Simulation summary

According to HSE06 on r2SCAN+rVV10 geometries, Hf0.5Zr0.5O2 (polar orthorhombic Pca2₁) doped with Sr on 3.12% of the cation sublattice and charge-balanced by vacancies on 1.56% of O sites ((111) film at -2% biaxial strain, one quasi-random Zr16Hf15SrO63 cell, uniform polarization reversal through the tetragonal structure) (remark: not checked against measurements; the tetragonal structure is distorted) has a ferroelectric switching barrier of 46.2 meV per formula unit. According to DD-PBE0 on HSE06 geometries, an iridium-on-aluminum substitution in aluminum nitride (charge 0, spin 1, about C3v symmetry, nucleus: Al with 4 N at 1.89 to 1.90 Å, 5.4 Å from the atom with the most spin, mean of 3 alike) (remark: the isotropic part lacks core polarization) has a ²⁷Al isotropic hyperfine coupling constant of 0.39 MHz and a b(²⁷Al) = (A∥ − A_iso)/2 of 0.13 MHz. According to r2SCAN+rVV10, the band of the bend of OH bonded to Mo (one mode per cell) at the reacting site before the step O-MoCl3(OH)* + H2O → O-MoCl2(OH)2* + HCl (earlier: MoCl5 binds at O-H and loses Cl as HCl, then H2O replaces the grafted group's Cl with OH, releasing HCl) on SiO2(101) (α-cristobalite, 4.9 single silanols/nm²) (1.6 nm² cell) (remark: not checked against measurements) has an out-of-plane IR intensity per cell of 0.0 km/mol. According to ωB97X-D3(BJ), the bimolecular gas-phase exchange SnCl2 + GeH4 → SnHCl + GeH3Cl has a Δ‡S at 298 K and 1 bar (singlet PES, referenced to separated reactants) of -142.9 J/(mol K) and a change in zero-point energy on going from the free reactants to the singlet transition state of 3.4 kJ mol⁻¹. At the DD-PBE0 on HSE06 geometries level, a nickel-on-silicon substitution in 3C-silicon carbide (F-43m, no. 216) (3C polytype, charge +1, spin 1/2, about C3v symmetry, nucleus: Si with 4 C at 1.87 to 1.91 Å, 3.08 Å from the atom with the most spin, mean of 6 alike) (remark: the isotropic part lacks core polarization) shows a Fermi-contact hyperfine coupling a for silicon-29 of -2.10 MHz and an A_dip(²⁹Si) (A∥ = A_iso + 2A_dip) of -0.26 MHz. According to HSE06 ΔSCF on r2SCAN+rVV10 geometries, a Hf atom (in C8H26HfN4; bonded to 4 N, and to 2 O of the surface) of reacted Hf(NMe2)4 (turned into C8H26HfN4 (with H2 from the slab, on O)) on hydroxylated monoclinic ZrO2(001), with 7.5 bridging OH per nm² (coverage 0.93 per nm²) (remark: not checked against measurements; other products may be lower; less sure for a transition metal in a compound) has a Hf 4f7/2 core-level shift referenced to Hf bound to 4 N in gaseous TDMAH of 0.72 eV. According to vdW-DF2, SiHMe3 adsorbed on bare Ni(111) (coverage 1.20 per nm², intact) (remark: the same calculation in r2SCAN+rVV10 missed its lab check; at best metastable, as a reacted form is lower in r2SCAN+rVV10) has an energy of adsorption, negative when adsorption is favorable of -0.37 eV. At the PW6B95-D3(BJ)//ωB97X-D3(BJ) level, the gas-phase protolysis MgCp2 + HCl → MgCpCl + CpH (remark: the same calculation in ωB97M-V missed its lab check on activation energies; a lower saddle may exist) shows a ΔH‡ (298 K, singlet path, vs. separated reactants) of 17.9 kJ mol⁻¹. According to binary-encounter-Bethe (BEB) theory on G0W0 levels//ωB97X-D3(BJ), gaseous SbCl3(OH2) (name: aquatrichloroantimony) (remark: not checked against measurements) has a total ionisation cross section σ_ion for 12 eV electrons of 0.381 Å², a total ionisation cross section σ_ion for 15 eV electrons of 2.69 Å², a total ionisation cross section σ_ion for 20 eV electrons of 6.82 Å², a total ionisation cross section σ_ion for 30 eV electrons of 12.3 Å², a total ionisation cross section σ_ion for 50 eV electrons of 16.5 Å² and a total ionisation cross section σ_ion for 70 eV electrons of 17.1 Å². At the r2SCAN+rVV10 with PBEsol's Born charges and ε∞ level, perovskite SrHfO3 with 2 Bi for Sr and 1 Sr vacancy in 8 formula units (lowest arrangement found, stress-free, space group Pm, pseudocubic axes a ≤ b ≤ c, single domain at 0 K and fixed strain) (remark: not checked against measurements; the cell is polar, so this may be a frozen ferroelectric's response) shows a dielectric constant along a between fields of ±1 MV/cm of 40.5, a field-induced polarization along a at 1 MV/cm of 3.50 μC/cm² and a stored energy density at 1 MV/cm along a of 1.75 J/cm³. According to HSE06-D3(BJ)//r2SCAN+rVV10, the reaction Fe(hfac)2* + F* + Hhfac(g) → Fe(hfac)3* + HF(g) at a top Fe atom (originally bonded to 5 F) on FeF3(01-12) at its fivefold site (1.33 nm² cell) (remark: not checked against measurements; a state may be metastable; crowded by its periodic images) has a ΔE_uptake of the ligand of 0.18 eV. According to r2SCAN on HSE06 geometries, a copper–calcium defect pair (Cu(i)–Ca(Al)) in α-alumina (R-3c, no. 167) (charge +2, spin 1, about C1 symmetry, nucleus: O with 4 Al at 1.90 to 2.14 Å and 1 Cu at 1.92 Å, 1.92 Å from the atom with the most spin) (remark: in a test radical the isotropic part was over 25% off the all-electron value) has a ¹⁷O isotropic hyperfine coupling constant of -21.7 MHz and an anisotropic part b of the ¹⁷O hyperfine interaction (A∥ = a_iso + 2b) of -14.4 MHz. At the optB88-vdW on rev-vdW-DF2 geometries level, an ordered monolayer of the alcohol C8H18O (R-OH → RO* + ½ H2, R = octyl) on clean Pt(111) (remark: not checked against measurements; a small difference, which magnifies errors) shows an incremental reaction energy per added molecule (3.75 → 4.28 nm⁻², negative if exothermic) of 0.3 eV and an incremental reaction energy per added molecule (4.28 → 5.00 nm⁻², negative if exothermic) of -0.8 eV. According to LAK on r2SCAN geometries, an In atom (with a share of the trapped electrons; neighbours O at 2.13, 2.18, 2.24 and 2.39 Å; nearest metal Ga at 2.73 Å; 1.68 Å from the defect) at an O vacancy (charge 0; the missing O was bonded to 2 In and 1 Ga; nearest metals Ga at 1.5 Å, In at 1.7 Å, In at 2.2 Å, Ga at 3.3 Å and Ga at 3.5 Å) in amorphous phase of In-Ga-Zn-O with 1:1:2 cation stoichiometry (remark: such values missed their lab check, which had only other elements; a learned potential made the glass) has a C_Q (e²qQ/h) of ¹¹⁵In of -237 MHz and an electric field gradient asymmetry parameter of 0.25. According to rev-vdW-DF2, 5L WS2 with layer sequence AbA–BcB–CaC–BcB–CaC (bottom to top) (sites lettered from the bottom, anions in capitals) (remark: not checked against measurements; this method probably binds layers somewhat too strongly) has a per-interface interlayer cohesive energy of 22.54 meV Å⁻². According to PBEsol ΔSCF on HSE06 geometries, an Al atom (bonded to 4 O at 1.72 to 1.93 Å; 2.7 Å from the defect's centre; 5.1 Å into the amorphous Al2O3 from the other interface) at an O vacancy (charge +2; 4.2 Å into the amorphous Al2O3 from the interface) in a stack of a-HfO2/a-Al2O3 stack (remark: atoms' shifts narrowly missed their lab check; one small model of the interface; includes a wider rearrangement of the stack; the frozen core made Al's shifts 12% off in test molecules) has an Al 2p core-level shift (CLS) referenced to the same atom in the defect-free cell of 0.92 eV, a contribution of initial-state effects to the aluminum 2p XPS shift compared with the same atom without the defect of 0.98 eV and a core-hole screening contribution to the Al 2p shift with respect to the same atom in the absence of the defect of -0.06 eV.